Computed values

## rhombohedral Ba₂CuO₂Cl (space group R3̄m, #166)
r²SCAN results
ωLO,max: 683 1/cm

## orthorhombic AlMoO₄ (space group Cmmm, #65)
r²SCAN+U and HSE06 results
high-frequency dielectric constant: 5.22
ε_ion: 33.1
refractive index: 2.28
birefringence magnitude: 0.552
normal-incidence reflectance below the band gap: 0.153
electronic polarizability αe: 8.37 Å³ per formula unit

## rhombohedral ordered Mg₀.₂Cd₀.₈Se (space group R3m, #160)
r²SCAN results
ordinary index of refraction no (E ⊥ c): 2.447
refractive index for light polarized along the c axis: 2.424

## tetragonal Mg₃AsN (space group P4/mbm, #127), p-type carriers
r²SCAN+SOC results
S (300 K, doping 1e+18 cm⁻³): 446 uV/K
S (300 K, doping 1e+19 cm⁻³): 258 uV/K
S (300 K, doping 1e+20 cm⁻³): 107 uV/K
S (300 K, doping 1e+21 cm⁻³): 42 uV/K